Computed values

Sc2GeSe4 (space group I41/amd), indium-for-germanium substitution (InGe), substitution level 1/4 by DFT (PBEsol) => energy of substitution -0.5 eV
SnGe (space group P-4m2), As substituting for Ge (next to 2 Ge and 2 Sn), 1 in 16 by DFT (PBEsol) (remark: doubtful) => energy of substitution 0.1 eV
TiNi2Si3 (space group I4/mmm), palladium-for-nickel substitution (PdNi) (5-fold site), substitution level 1/16 by DFT (PBEsol) (remark: doubtful: it relaxed to a cell whose proportions differ from the given one's by over 8%) => energy of substitution 0.9 eV
Zr2O (space group P-3m1), N substituting for O, 1 in 9 by rMS-RPBEl (remark: doubtful: it includes the strain energy of another functional's geometry) => energy of substitution 1.4 eV
MgLa3Pt2AuIn2 (space group Amm2), mercury-for-indium substitution (HgIn), substitution level 1/8 by DFT (r2SCAN) => energy of substitution 0.2 eV
lithium nitrate (space group C2/c), chlorine-for-oxygen substitution (ClO), substitution level 1/18 by DFT-LDA (remark: doubtful: it includes the strain energy of another functional's geometry) => energy of substitution 2.8 eV
Ta2Co (space group I4/mcm), antimony-for-tantalum substitution (SbTa), substitution level 1/16 by PET-MAD-S 1.6 (machine-learned potential) => energy of substitution 0.5 eV
Ca8PtIn2 (space group P-1), tin-for-indium substitution (SnIn), substitution level 1/6 by DFT (r2SCAN) => energy of substitution -0.7 eV
hexagonal GST147 (space group P-3m1), magnesium-for-antimony substitution (MgSb) (site 1 of 2), substitution level 1/16 by rVV10 => energy of substitution -1.1 eV
Rb2K4SbBi (space group P-6m2), Cs substituting for Rb (next to 3 Bi and 6 K), 1 in 6 by AM05 => energy of substitution 0.0 eV
BeCdSe2 (space group Pmn21), boron-for-beryllium substitution (BBe), substitution level 1/8 by PET-MAD-S 1.6+D3(BJ) (machine-learned potential) => energy of substitution 2.7 eV
TaPd (space group P4/nmm), calcium-for-tantalum substitution (CaTa), substitution level 1/16 by r²SCAN+SOC => energy of substitution 1.2 eV